Simulation summary

Formula & Case & Functional & Remark & ΔE_removal at the most favorable site found, with any ligands drawn from the surface [eV] \\
\hline
bare SrO-terminated tetragonal SrTiO3(001) after adsorption of 14.9 HF per nm² & removal of one surface atom as SrF2(g), 1.21 nm² cell & rev-vdW-DF2//r2SCAN+rVV10 & not checked against measurements; a rebuilt layer, which a real surface needn't reach; an upper bound & 4.30 \\
F adsorbed on clean Si(111)-2×2 (adatom and rest-atom structure), 7.8 atoms/nm² & removal of one surface atom as SiF2(g), 1.53 nm² cell & HSE06//r2SCAN+rVV10 & not checked against measurements; a rebuilt layer, which a real surface needn't reach; an upper bound & 2.02 \\
Cl-covered Au(111) at a coverage of 3.4 Cl atoms/nm², starting from the clean surface & removal of one surface atom as Au(g), 0.87 nm² cell & r2SCAN+rVV10 & not checked against measurements; an upper bound & 4.02 \\
Ge(100)-(2×1), with one H on each dimer atom, after replacing 4.7 H per nm² by F & removal of one surface atom as GeF4(g), 1.28 nm² cell & HSE06//r2SCAN+rVV10 & not checked against measurements; an upper bound & 3.49 \\
originally adsorbate-free amorphous InGaZnO4 following oxygen-to-chlorine exchange (7.7 O removed per nm², 2 Cl added per O removed) & removal of one surface atom as InCl3(g), 1.16 nm² cell & HSE06//r2SCAN+rVV10 & not checked against measurements; a rebuilt layer, which a real surface needn't reach; an upper bound; one patch of a glass that a learned potential made & 1.21 \\
monolayer-H-terminated 4H-SiC(000-1), one H per surface C atom, after adsorbing 2.0 H per nm² & removal of one surface atom as SiH(g), 0.98 nm² cell & RPBE//r2SCAN+rVV10 & not checked against measurements; a rebuilt layer, which a real surface needn't reach; an upper bound; on the hexagonally stacked one of this polytype's two terraces & 8.42 \\
rearranged bare monoclinic ZrO2(001) after replacement of 11.2 O/nm² with 2 F each & removal of one surface atom as ZrF4(g), 1.07 nm² cell & r2SCAN+rVV10 & not checked against measurements; a rebuilt layer, which a real surface needn't reach; an upper bound & 6.07 \\
ZrN(100), initially unterminated, after 2.4 N/nm² were exchanged for 3 F each & removal of one surface atom as ZrF4(g), 0.84 nm² cell & RPBE//r2SCAN+rVV10 & not checked against measurements; an upper bound & 3.12 \\
HF-adsorbed anatase TiO2(001) (7.0 HF/nm², initially bare) & removal of one surface atom as TiF4(g), 1.28 nm² cell & r2SCAN+rVV10 & not checked against measurements; a rebuilt layer, which a real surface needn't reach; an upper bound; the starting surface has a lower form & 4.72 \\
N-covered Ru(10-10) at a coverage of 2.2 N atoms/nm², starting from the clean surface & removal of one surface atom as Ru(g), 0.92 nm² cell & r2SCAN+rVV10 & not checked against measurements; an upper bound; r2SCAN+rVV10's magnetism here may be an artefact & 8.00 \\
F-adsorbed cubic TaN(100) (θ = 20.8 F/nm², initially adsorbate-free surface) & removal of one surface atom as NF3(g), 0.77 nm² cell & rev-vdW-DF2//r2SCAN+rVV10 & not checked against measurements; a rebuilt layer, which a real surface needn't reach; an upper bound; r2SCAN+rVV10's magnetism here may be an artefact; the slab may be too thin; the starting surface has a lower form & 14.31 \\
AlN(0001) carrying 0.75 F per outermost Al atom, with 2.0 N/nm² each replaced by 3 F & removal of one surface atom as AlF3(g), 1.00 nm² cell & RPBE//r2SCAN+rVV10 & not checked against measurements; a rebuilt layer, which a real surface needn't reach; an upper bound; the polar slab has an unscreened field & 2.35 \\